Computed values

At the r²SCAN+rVV10 level, the band of the antisymmetric Ge-H stretch of GeH3 bonded to Si (one mode per cell) at the reacting site after the step GeH4(g) → GeH3* + H* (at the two atoms of one dimer (bare Si and bare Si)) on clean Si0.75Ge0.25(001)-2×1 (2.4 nm² per periodic cell) (remark: the product may have lower forms) shows a mean bond length ⟨r⟩ of the stretching bonds of 1.529 Å and a bond-projected interatomic force constant in Cartesian coordinates of 15.8 eV/Å².

According to rev-vdW-DF2//r²SCAN+rVV10, the reaction OH(surface) + HF(g) → F(surface) + H2O(g) on rearranged hydroxylated hexagonal La$_2$O$_3$(0001) surface with OH groups, after substitution of F for 2.5 OH per nm² (1.20 nm² slab cell) (remark: not checked against measurements) has a mean ΔE$_{rxn}$ from zero up to this coverage of -0.87 eV and an interval-averaged reaction energy (coverage from 0.8/nm² to the current coverage) of -0.86 eV.

At the ωB97M-V/SMD//B3LYP-D4 with 12 explicit outer waters and a learned potential's vibrations level, the aqueous conversion of [BiCl2(OH)(H2O)2] (square pyramidal, singlet) to [BiCl2(OH)(H2O)] (seesaw, singlet) (any H2O consumed or released counted as liquid water) (remark: not checked against measurements; unsure by about 10 kJ/mol) shows a ΔG°(25 °C) of 16.0 kJ/mol.

At the r²SCAN on r²SCAN+rVV10 geometries level, a slab model of the orthorhombic Pca21 Hf$_{0.5}$Zr$_{0.5}$O$_2$ (101) surface (free-standing, 4 cation layers) (adsorbed OH⁻/H⁺ pairs at 1 per 37 Å² (anion on the positive face, cation on the negative), alternately stacked Hf and Zr planes, polar direction parallel to c) (remark: not checked against measurements) shows a surface energy σ (mean of both faces, relative to the crystal and free H2O at 0 K) of 1.25 J/m², an excess energy over the bulk monoclinic (P21/c) polymorph and free H$_2$O molecules at 0 K of 774.2 meV per cation, an E(parent bulk) − E(monoclinic P21/c bulk) of 54.6 meV per cation and a reaction energy ΔE per +/− charge pair deposited on the surfaces of the adsorbate-free slab, with H$_2$O as reactant (negative if downhill) of -2.676 eV.

At the r²SCAN level, an O atom (bonded to 3 In; to 4 In without the defect; 3.60 Å from the defect) at an O vacancy (charge 0; the missing O was bonded to 3 In and 1 Zn; nearest metals In at 1.5 Å, In at 2.0 Å, Zn at 2.8 Å, In at 2.8 Å and In at 3.3 Å) in a-InGaZnO$_4$ at a low density of 5.24 g/cm³ (remark: such values missed their lab check; a learned potential made the glass; the sign means little, as η is near 1) shows a ¹⁷O NMR quadrupolar coupling parameter C_Q of -2.93 MHz and an asymmetry parameter of the nuclear quadrupole interaction of 0.95.

At the r²SCAN ΔSCF on r²SCAN+rVV10 geometries level, a C atom (in C2CoNO3; bonded to O and Co, and to 2 Ru and Al of the surface) of reacted Co(CO)3(NO) (split into C2CoNO3 (on Al and Ru) and CO (on Ru)) on clean RuAl(110) slab (surface coverage 1.00 nm⁻²) (remark: not checked against measurements; other products may be lower) shows a C 1s BE shift (adsorbate-free surface WF added, ref. C bound to O and Co in Co(CO)$_3$(NO) gas) of -3.83 eV, an initial-state part of the C 1s shift (relative to C bonded to O and Co in gaseous Co(CO)3(NO), after adding the adsorbate-free surface's work function) of -0.33 eV and a final-state (screening) part of the C 1s shift (relative to C bonded to O and Co in gaseous Co(CO)3(NO), after adding the adsorbate-free surface's work function) of -3.50 eV.

At the r²SCAN level, Si substituting for W at the tetragonal WSi$_2$(110)/N-terminated TiN(111) coincidence interface (interface supercell with 4:9 surface cells, twist 0.2°, TiN strain components 1.2% and 0.4%, 1 antisite atom per 0.71 nm²) (remark: not checked against measurements; an idealized interface, with no sites tried inside the TiN; the antisite atom relaxes over 1 Å off that site) shows a min E$_{seg}$ vs. substitutional solute in bulk WSi$_2$ (E$_{seg}$ < 0: segregation favored) of -5.47 eV.

At the r²SCAN-D4/SMD//B3LYP-D4 level, the conversion of Al(OH)$_2$(OAlF(OH)(H$_2$O))(H$_2$O) into AlF(OH)(OOH)(H$_2$O) and Al(OH)$_3$(H$_2$O) by reaction with H$_2$O$_2$ in water (1 molar in pure water, molecules treated as undissociated, explicit solvent omitted) (remark: checked against only a few measurements) shows a reaction free energy at 25 °C of 57.7 kJ/mol.

According to ωB97M-V//ωB97X-D3(BJ), a gas-phase ligand-exchange intermediate (reactants Ga(CH$_3$)$_3$ + Al(C$_2$H$_5$)$_3$, products Ga(C$_2$H$_5$)(CH$_3$)$_2$ + Al(C$_2$H$_5$)$_2$(CH$_3$)) (S = 0, new bonds formed and old bonds not yet broken) (remark: not checked against measurements) has an enthalpy minus the summed enthalpies of the isolated reactants, all at 298 K of -64.7 kJ/mol.

At the HSE06 level, H interstitial in amorphous In-Ga-Zn-O (In:Ga:Zn = 3:1:2) (averaged over samples) (remark: a learned potential made the glass; the activation energy is too high, to judge by measurements) shows a percolation threshold energy for long-range hopping above the most stable site, charge state +1 of 1.29 eV.

At the r²SCAN+rVV10 level, a free-standing (101) film of 5 cation layers cut from anatase (I41/amd) TiO2 (bare) (remark: the same calculation in HSE06 missed its lab check; the k-mesh can miss a band edge) shows an average bulk-referenced IP of the two surfaces of 7.74 eV.

According to HSE06 ΔSCF on r²SCAN+rVV10 geometries, an F atom (bonded to W; one of 3 alike) of intact adsorbed WF6 on amorphous Al$_2$O$_3$ surface with F at an areal density of 7.2 atoms/nm² (surface coverage 0.90 nm⁻²) (remark: its lab check passed, but had no case like this; one small patch, and a learned potential made the glass; the surface is metastable, as it has a lower form; a bond of the surface opens; less sure, as electrons probably drifted into a level that the hole pulls down) has a F 1s BE (vs. E$_{vac}$ of the adsorbate-free surface, one-point calibration to experiment) of 692.48 eV.

According to HSE06 on r²SCAN geometries, an O atom (neighbours Ga at 1.88 Å (which has 4 O), Zn at 1.95 Å (3 O), Zn at 2.23 Å (4 O), In at 2.23 Å (6 O); 2.42 Å from the defect) at an O vacancy (charge +1; the missing O was bonded to 2 In and 2 Zn; nearest metals Zn at 1.8 Å, Zn at 1.9 Å, In at 2.2 Å, In at 2.6 Å and Ga at 3.3 Å) in amorphous phase of In-Ga-Zn-O with 2:1:2 cation stoichiometry (remark: a learned potential made the glass; it may ionize in a larger cell; this form is never the stable one in HSE06) has a s contribution to the local spin moment in the PAW sphere of 0.006 electrons and a p component of the local spin magnetization in the PAW sphere of 0.038 electrons.

At the r²SCAN+rVV10//rev-vdW-DF2 level, an adlayer of MeCp on Sc/Si-terminated ScSi(010) (axes c < a < b) (slab cell with a surface area of 1.6 nm²) (remark: not checked against measurements) shows an adlayer formation energy per adsorbate at 0.6/nm², with gaseous CH$_4$ and H$_2$ as reference states of 5.02 eV, an adlayer formation energy per adsorbate at 1.3/nm², with gaseous CH$_4$ and H$_2$ as reference states of 5.00 eV, an adlayer formation energy per adsorbate at 1.9/nm², with gaseous CH$_4$ and H$_2$ as reference states of 5.05 eV, an adlayer formation energy per adsorbate at 2.5/nm², with gaseous CH$_4$ and H$_2$ as reference states of 5.13 eV, an adlayer formation energy per adsorbate at 3.1/nm², with gaseous CH$_4$ and H$_2$ as reference states of 5.46 eV and an adlayer formation energy per adsorbate at 4.4/nm², with gaseous CH$_4$ and H$_2$ as reference states of 6.03 eV.

At the r²SCAN+rVV10 level, the reaction Zn(SCH3)2* → Zn vacancy + Zn(SCH3)2(g) at a top Zn atom (originally bonded to 4 F and 1 O) on fluorinated wurtzite ZnO(10-10), with 11.9 F per nm² (1.34 nm² cell) (remark: not checked against measurements; the surface is metastable, as it has a lower form) shows a desorption energy of the etching product of 3.22 eV.

According to DD-PBE0, N on O's site in amorphous In-Ga-Zn oxide (In:Ga:Zn = 5:1:3) (at an O site originally bonded to Ga at 1.88 Å, In at 2.16 Å, In at 2.18 Å, In at 2.23 Å, Fermi level at the conduction band minimum, against ½N2 and ½O2) (remark: a learned potential made the glass; not checked against measurements, and a related check on crystals missed; a single hole may be bound too weakly; one site in one model) has a charged-state formation energy (q = 0) of 5.15 eV.

According to r²SCAN+rVV10, CO adsorbate on the clean (111) surface of iridium (molecularly adsorbed at 0.98 per nm²) has a distortion energy of the surface on adsorption of 0.28 eV, an adsorbate distortion energy of 0.03 eV, an adsorbate-slab interaction energy, excluding deformation energies of -2.61 eV, a ΔE$_c$,nl on adsorption (nonlocal dispersion term) of -0.15 eV, a change in vibrational zero-point energy (ZPE) due to adsorption of 0.09 eV and a maximum harmonic frequency of the adsorbate of 2069 cm⁻¹.

According to r²SCAN+rVV10, Al_1 on Cu(111) has a nearest-neighbor Cu distance at the saddle point of the minimum-barrier hop of 2.34 Å, a saddle-point height over the outermost atom of the clean surface, lowest-energy hopping path of 1.86 Å, a QTAIM (Bader) charge at the saddle point of the lowest-barrier hop of 0.86 e and an adatom local spin magnetic moment, magnitude, by Hirshfeld analysis at the saddle of the minimum-barrier hop of 0.00 μB.

At the LAK on r²SCAN geometries level, an O atom (bonded to 1 In and 2 Ga at 1.84 to 2.09 Å) in amorphous phase of In-Ga-Zn-O with 1:3:6 cation stoichiometry (non-defective cell, melt-quench realization 2) (remark: such values missed their lab check; a learned potential made the glass) shows a ¹⁷O NMR quadrupolar coupling parameter C_Q of 4.61 MHz.

At the r²SCAN+rVV10//rev-vdW-DF2 level, the net reaction MoO$_2$I$_2$(gas) + 2 SiH$_4$(gas) → Mo(solid) + 2 SiO(gas) + 3 H$_2$(gas) + 2 HI(gas) (remark: this method missed its lab check, putting depositions too far uphill) shows an electronic contribution to the reaction energy of 3.92 eV, a ΔG$_{rxn}$ (200 °C, each gas at 1 bar) of 1.27 eV, a ΔG$_{rxn}$ (300 °C, each gas at 1 bar) of 0.77 eV and a ΔG$_{rxn}$ (400 °C, each gas at 1 bar) of 0.26 eV.

According to PBE0-D3(BJ), the gas-phase reaction Nb(NMe2)5 → NbH(NMe2)4 + MeN=CH2 has a size of the imaginary frequency along the reaction coordinate at the transition state of 106 cm⁻¹, a d$_{TS}$(C-H), breaking bond of 2.045 Å, a d$_{TS}$(Nb-N), breaking bond of 2.653 Å and a TS Nb-H bond distance (bond being made) of 1.808 Å.

At the PBEsol level, Al/Ta co-doped tetragonal ZrO$_2$ (P42/nmc) with 6.25% Al and 6.25% Ta on the cation sites (fully relaxed Zr$_{28}$Al$_2$Ta$_2$O$_{64}$ supercell, one special quasi-random structure) (remark: the same calculation in r2SCAN+rVV10 missed its lab check; the tetragonal cell is distorted, and is tetragonal only on average; the cell is held, and may deform if free; functionals disagree widely) shows an average clamped static dielectric constant of 99.0, a minimum principal static dielectric constant (clamped, constant strain) of 19.2, a middle principal static relative permittivity at fixed strain of 54.4 and a highest principal static relative permittivity at constant strain of 223.3.

At the LDA level, anatase TiO$_2$ co-doped with 1 Pb substituting for Ti and 2 interstitial H per 8 formula units (stress-free P2 structure, lowest-energy arrangement identified, parent anatase axes, a ≤ b) (remark: the same calculation in r2SCAN+rVV10 missed its lab check) shows a soft-mode frequency ω$_s$ in the a direction of 282 cm⁻¹, a polar soft-mode frequency ω$_{SM}$ along b of 282 cm⁻¹, a frequency of the soft mode polarized along c of 261 cm⁻¹, a Δε$_{soft}$/ε$_{ion}$ along a of 0.10, a fractional soft-mode contribution to ε$_{ion}$ along b of 0.10 and a soft-mode fraction of the ionic dielectric tensor component ε$_{ion}$,cc of 0.17.

According to r²SCAN+rVV10, the tetragonal P42/nmc phase of Hf$_{0.5}$Zr$_{0.5}$O$_2$ with 1.56% of the O sublattice left vacant without charge compensation (fully relaxed Hf$_{16}$Zr$_{16}$O$_{63}$ supercell, one special quasi-random structure) has an average dynamical charge of Hf, Born (transverse) of 5.36 e, an average dynamical charge of Zr, Born (transverse) of 5.28 e and an average dynamical charge of O, Born (transverse) of -2.70 e.

According to HSE06+rVV10 on r²SCAN+rVV10 geometries, an isolated Pt atom on free-standing Stone-Wales-defected graphene (remark: the same calculation in r2SCAN+rVV10 missed its lab check) has a binding strength at the deepest site, measured from the isolated atom (positive if bound) of 2.32 eV, an energy of the transition state for crossing the sheet, with the free atom as zero of 2.38 eV, a relative energy of the deepest site (zero: adatom on pristine sheet) of -0.72 eV and a transition-state energy for passing through the sheet, relative to an adatom on the pristine sheet of 3.98 eV.

At the LAK on r²SCAN geometries level, an O atom (neighbours Ga at 1.85 Å (which has 4 O), Ga at 1.94 Å (4 O), Ga at 1.98 Å (5 O); 3.49 Å from the defect) at an O vacancy (charge +1; the missing O was bonded to 3 Ga; nearest metals Ga at 1.9 Å, Ga at 2.3 Å, Ga at 2.9 Å, Ga at 3.2 Å and Ga at 3.5 Å) in a-Ga$_2$O$_3$ (remark: a learned potential made the glass; this form is never the stable one in HSE06) shows a s contribution to the local spin moment in the PAW sphere of 0.005 electrons and a p component of the local spin magnetization in the PAW sphere of 0.047 electrons.

According to harmonic transition-state theory on rev-vdW-DF2, the reaction MoCp2(NH)* → MoCp2* + NH* on Mo/N-terminated β-Mo2N(001) (remark: this method missed its lab check on barriers; the program warned about an electronic state; the barrier may be far too high, as the path may not begin at the reactant's lowest pose) has a log10(k$_1$/s⁻¹), forward step, T = 200 °C of 6.4, a log10(k$_1$/s⁻¹), forward step, T = 300 °C of 7.6 and a log10(k$_1$/s⁻¹), forward step, T = 400 °C of 8.4.

According to ωB97M-V//ωB97X-D3(BJ), the gas-phase reaction CoCp(CO) + SiH3NHSiH3 → CoH(N(SiH3)2)Cp(CO) (second reactant: a molecular model of an imide bridge; surface modeled: silicon nitride) (remark: not checked against measurements) has a ΔH‡(298 K) relative to separated reactants on the singlet surface of 79.6 kJ/mol.

At the LAK on r²SCAN geometries level, an O atom (bonded to 4 In at 2.12 to 2.27 Å) in amorphous oxide of In and Ga in the atomic ratio 2:1 (non-defective cell, melt-quench realization 2) (remark: such values missed their lab check; a learned potential made the glass) shows a ¹⁷O NMR quadrupolar coupling parameter C_Q of 2.40 MHz.

At the r²SCAN+rVV10//rev-vdW-DF2 level, surface-bound CH$_3$ on the mixed Co/Si-terminated (110) plane of CoSi$_2$ (slab cell with a surface area of 1.21 nm²) (remark: not checked against measurements) shows an adsorption energy per adsorbate averaged over the adlayer, 11.5 per square nanometre, negative if bound of -1.65 eV.

According to r²SCAN + a Boltzmann size-effect model, hexagonal Ru$_2$B$_3$ (P6$_3$/mmc) ((10$\bar{1}$1)-oriented single crystal, current in the (10$\bar{1}$1) plane at 90° to [$\bar{1}$2$\bar{1}$0], completely diffuse boundary scattering at the surfaces) (remark: not checked against measurements; its bulk resistivity comes from a calculation that missed its lab check) has a thin-film resistivity at 295 K and 5 nm thickness of 21.3 micro-ohm cm, a thin-film resistivity at 295 K and 10 nm thickness of 14.8 micro-ohm cm and a thin-film resistivity at 295 K and 20 nm thickness of 11.3 micro-ohm cm.

At the ωB97M-V/SMD//B3LYP-D4 level, the aqueous cleavage of the Ti-O bond of Ti(OH)2F-OTi(OH)3 (a cluster model of TiO2) by acid hydrolysis with H3O⁺ (3 further explicit waters, etchant at 1 mol/L, hydrolysis) (remark: this method missed its lab check; the metal has fewer neighbors than in many solids, so may react far more easily than its film; the metal may hold too few waters; ωB97M-V's barriers on metals are below measured ones; forms with a further bridge, which can be much lower, were left out) shows an effective activation Gibbs energy at 25 °C (maximum rise above the lowest preceding minimum, reactants included) of 32.9 kJ/mol and a base-10 logarithm of the per-bond Eyring rate in s⁻¹ at 25 °C and an etchant concentration of 1 mol L⁻¹ of 7.0.